Computed values

crystal, space group, method, atomic volume [A^3/atom]
TaAlB4, P6/mmm, r²SCAN, 9
Ba10HgPtV6O24, P3, r²SCAN+U, 18
TiGe3O8, Immm, r²SCAN, 10
CuAlGe2P4, I-42m, HSE06+D3, 19
Ba2WO5, Pnma, HSE, 15
Th11Fe12C18, I-43m, r²SCAN, 14
Mo2Tc, P-3m1, r²SCAN, 15
Sc2TiN3, I4/mmm, r²SCAN, 11